DFT results

DFT (PBEsol) run on surface-hydroxylated α-Al2O3(0001) with bridge-bonded OH at an areal density of 15.3 nm⁻², band of the O-H stretch of hydrogen-bonded OH bonded to two Al (one mode per cell) at the reacting site before the step O-H* + SiMe3(NMe2) → O-SiMe3* + HNMe2, 1.4 nm² surface cell finished: mean length of the stretching bonds = 0.989 Å
rev-vdW-DF2 run on OOH on Rh(111) (remark: a bond is so stretched that an adsorbate may be little more than its pieces; some starts fell apart, so it may be short-lived) finished: shortest bond from adsorbate O to surface Rh = 2.05 Å, O-H bond length within the adsorbate = 0.98 Å
r2SCAN-D4/SMD//B3LYP-D4 run on aqueous Si–N bond cleavage in Si(NH2)2F-NHSiH3 (Si3N4 cluster model) by H2O with the assistance of NH3, 3 added explicit waters, c(etchant) = 1 mol/L, along the associative path (remark: this method missed its lab check; the change with temperature is unreliable; probably overstates the barrier, as another protonated group would leave first; another path, with a much lower barrier, may be taken instead; ωB97M-V's Si-N barriers are far below those from measured etch rates) finished: log10 of the Eyring rate per bond in s⁻¹ (80 °C, 1 mol/L of etchant) = 5.0
PBE0-D3(BJ) run on gaseous Cu(thd)2, thd: 2,2,6,6-tetramethyl-3,5-heptanedionato finished: dipole moment = 0.01 D, HOMO energy = -6.34 eV, calculated HOMO-LUMO gap = 4.81 eV, zero-point energy = 1485.2 kJ/mol, standard entropy at 298 K = 818 J/(mol K), harmonic wavenumber of the strongest infrared band = 1631 cm-1
transition-state theory on rev-vdW-DF2//r2SCAN+rVV10 run on a-Ta2O5 with an OH site density of 4.7 sites/nm², bis(ethylcyclopentadienyl)ruthenium adsorbed on a full inhibitor layer of butylphosphonic acid (bound by BuPO3H2 + OH* → PC4H10O3* + H2O; 4.7 per nm²), less one molecule per cell,, at a gas pressure of 10 Pa, in a 1.27 nm² simulation cell (remark: not checked against measurements; one patch of a glass that a learned potential made; the reference layer relaxed to a lower form; the slab has a lower form; with estimated vibrations) finished: log10 of the equilibrium fractional coverage by the intact molecule, ignoring reactions (250 °C) = -8.6
hybrid DFT (HSE06) run on rutile SnO2 (P42/mnm, #136), interstitial Ti atom (Ti(i)) (remark: this charge state isn't settled) finished: distance from the Ti atom to its nearest neighbour, O (charge +4) = 1.87 Å, distance from the Ti atom to its nearest neighbour, O (charge +3) = 1.90 Å
ωB97M-V//r2SCAN+rVV10 run on a-SiO2 with an OH site density of 4.1 sites/nm², reaction [C2H3O2]* + Zr(NMe2)4 → NMe2* + [C2H3O2]Zr(NMe2)3 (Zr(NMe2)4 = tetrakis(dimethylamido)zirconium) at a full inhibitor layer of acetic acid (bound by AcOH + OH* → C2H3O2* + H2O; 3.4 per nm²), surface cell area 1.45 nm² (remark: not checked against measurements; one patch of a glass that a learned potential made; the slab has a lower form) finished: reaction energy (from the separated reactants to the adsorbed products) = -1.74 eV, reaction energy (from the separated reactants to the separated products) = -0.65 eV
optB88-vdW//rev-vdW-DF2 run on H-transfer step from adsorbed SiHN(CH3)2 to the Mo(110) surface, SiHN(CH3)2* → SiN(CH3)2* + H* (remark: the same calculation in rev-vdW-DF2 missed its lab check) finished: activation barrier from the adsorbed reactant = 0.03 eV
ωB97M-V/SMD//B3LYP-D4 run on first transition state in the aqueous cleavage of the Ge-Ge bond of Ge(GeH3)(OH)2-GeH3 (a cluster model of germanium) by HF with HCl, 3 further explicit waters, etchant at 1 mol/L, its parts already together, associative path; at this point: Ge-F forms and 3 H transfers finished: Ge-Ge Wiberg bond order (bond to the leaving group) = 0.94, intrinsic atomic orbital charge on the central Ge = 0.86 e, intrinsic atomic orbital charge on the leaving Ge = 0.31 e, Ge-F Wiberg bond order (forming bond) = 0.18
PBEsol ΔSCF on r2SCAN+rVV10 geometries run on HfO2 (amorphous, 6.7 surface OH per nm²), Si atom (bonded to 2 N and 2 C) of intact adsorbed SiMe2(NMe2)2, surface coverage 0.84 nm⁻² (remark: not checked against measurements; one small patch, and a learned potential made the glass) finished: core-level Si 2p3/2 binding-energy shift (relative to Si bonded to 2 N and 2 C in gaseous SiMe2(NMe2)2) = -0.44 eV
a collision-limit estimate on r2SCAN-D4//PBE0-D3(BJ) run on the gas-phase reaction WCl5(OiPr) → WCl5 + OiPr (remark: not checked against measurements; spin-orbit coupling is treated only roughly) finished: log10 of an upper bound on the high-pressure rate constant in s⁻¹ (200 °C) = -13.0, log10 of an upper bound on the high-pressure rate constant in s⁻¹ (300 °C) = -7.4, log10 of an upper bound on the high-pressure rate constant in s⁻¹ (400 °C) = -3.4
rev-vdW-DF2 run on solid Os(C5H5)2, molecular crystal, space group Pnma, 4 formula units per primitive cell, hypothetical packing copied from the Ru analogue (remark: this method missed its lab check on differences between like compounds; probably too high, as the crystal has no thermal expansion or disorder) finished: sublimation entropy at 298 K and 1 bar = 182 J/(mol K)
one-shot HSE06 on r2SCAN+rVV10 orbitals and geometries run on unsupported 3-cation-layer Hf0.5Zr0.5O2 (100) slab cleaved from the monoclinic P21/c phase, clean surfaces, Hf and Zr occupying alternate lattice planes (remark: this method missed its lab check; it may have no barrier to the lower form; only metastable; the k-mesh can miss a band edge) finished: ionisation energy (from the bulk band edge, face with the higher vacuum level) = 8.72 eV, ionisation energy (from the bulk band edge, face with the lower vacuum level) = 7.56 eV
HSE06 on r2SCAN geometries run on a-In–Ga–Zn–O with cation ratio In:Ga:Zn = 3:2:1, O atom (bonded to 3 In and 1 Zn; 3.00 Å from the defect) at an O vacancy holding one H (charge +1; as H on metal; the missing O was bonded to 2 In and 2 Ga; nearest metals In at 2.0 Å, Ga at 2.3 Å, In at 2.3 Å, Ga at 2.4 Å and In at 2.9 Å) (remark: such values missed their lab check; a learned potential made the glass) finished: quadrupole coupling C_Q of ¹⁷O = -2.82 MHz
r2SCAN with HSE06 band edges run on B3 AlP, Ti substitutional on Al (Ti(Al)) (remark: such peaks were too low in GaN; this method missed its lab check on levels) finished: emission peak if radiative (hole capture at charge 0) = 1.15 eV
DFT (r2SCAN) run on a-In–Ga–Zn–O with cation ratio In:Ga:Zn = 2:1:1, Ga atom (bonded to 4 O; 3.85 Å from the defect) at an O vacancy (charge +2; the missing O was bonded to 3 In and 1 Zn; nearest metals Zn at 2.1 Å, In at 2.2 Å, In at 2.8 Å, In at 2.9 Å and Ga at 3.1 Å) (remark: such values missed their lab check; a learned potential made the glass; includes a lasting rearrangement of the glass) finished: quadrupole coupling C_Q of ⁷¹Ga = 14.0 MHz, field-gradient asymmetry η = 0.45